Calculated properties

surface dissociation step CHNH* + * → CNH* + H* on Al/Ir-terminated IrAl(110) by RPBE//rev-vdW-DF2 -> forward barrier E_a,fwd, referenced to the adsorbed reactant 1.08 eV